Computed values

formula, space group, case, theory, result
In₂Pd₉Ta, P4/mmm, "neutral palladium vacancy (V_Pd), Wyckoff position 2e at (0, 0.5, 0.5), Pd-rich limit", DFT-r2SCAN, unrelaxed defect formation energy 1.37 eV; change in net magnetic moment 0.0 Bohr magnetons
Ge₄SeS₃, P1̄, "neutral selenium vacancy (V_Se), Se-rich regime", r2SCAN+rVV10, unrelaxed defect formation energy 2.82 eV; change in net magnetic moment 0.0 Bohr magnetons
Al₄Zr₂C₅, R3̄m, "neutral carbon vacancy (V_C), 6c position, (x, y, z) = (0, 0, 0.14), carbon-rich environment", DFT-r2SCAN, unrelaxed defect formation energy 0.87 eV; change in net magnetic moment 0.0 Bohr magnetons
Si₃C, P4̄m2, "neutral silicon vacancy (V_Si), Wyckoff 1a, (x, y, z) = (0, 0, 0), Si-rich chemical potentials", DFT-r2SCAN, unrelaxed defect formation energy 2.03 eV
CaPtAs, I41md, "neutral As vacancy, site 4a at 0 0 0.81, As-rich", DFT-r2SCAN, unrelaxed defect formation energy 3.17 eV; change in net magnetic moment 0.0 Bohr magnetons
rock-salt indium monotelluride, -, "neutral indium vacancy (V_In), In-rich regime", r2SCAN+rVV10, unrelaxed defect formation energy 0.46 eV
TiBi₁₂O₂₀, I23, "neutral titanium vacancy (V_Ti), Ti-rich regime", DFT-r2SCAN, unrelaxed defect formation energy 15.59 eV; change in net magnetic moment 2 Bohr magnetons
NiZr₂P, P2₁/m, "neutral zirconium vacancy (V_Zr), Wyckoff position 2e at (0.22, 0.25, 0.42), Zr-rich limit", DFT-r2SCAN, unrelaxed defect formation energy 4.10 eV; change in net magnetic moment 0.0 Bohr magnetons
alpha-zinc metaphosphate, -, "neutral zinc vacancy (V_Zn), Zn-rich regime", DFT-r2SCAN, unrelaxed defect formation energy 8.70 eV; change in net magnetic moment 2 Bohr magnetons
VAs₂ (vanadium diarsenide), C2/m, "neutral arsenic vacancy (Vac_As), Wyckoff 4i, x = 0.15, y = 0, z = 0.53, arsenic-rich growth", DFT-r2SCAN, unrelaxed defect formation energy 2.20 eV
BaSnSi3O9, P-6c2, "neutral Ba vacancy, Ba-rich", DFT-r2SCAN, unrelaxed defect formation energy 12.32 eV; change in net magnetic moment 2 Bohr magnetons
β-molybdenum diboride, -, "neutral boron vacancy (V_B), 6c position, (x, y, z) = (0, 0, 0.33), boron-rich environment", DFT-r2SCAN, unrelaxed defect formation energy 0.81 eV; change in net magnetic moment 0.0 Bohr magnetons
La₈PTe₄S₃, R3̄m, "neutral lanthanum vacancy (V_La), 6c position, (x, y, z) = (0, 0, 0.26), lanthanum-rich environment", r2SCAN+rVV10, unrelaxed defect formation energy 2.73 eV
Ta5Ga3, I4/mcm, "neutral Ga vacancy, site 4a at 0 0 0.25, Ga-rich", DFT-r2SCAN, unrelaxed defect formation energy 3.30 eV; change in net magnetic moment 0.0 Bohr magnetons
SnHgCu₂Te₃S, Cm, "neutral sulfur vacancy (V_S), S-rich regime", r2SCAN+rVV10, unrelaxed defect formation energy 2.93 eV; change in net magnetic moment 0.0 Bohr magnetons
chalcopyrite AgInS2, I-42d, "neutral S vacancy, S-rich", DFT-r2SCAN, unrelaxed defect formation energy 3.16 eV; change in net magnetic moment 0.0 Bohr magnetons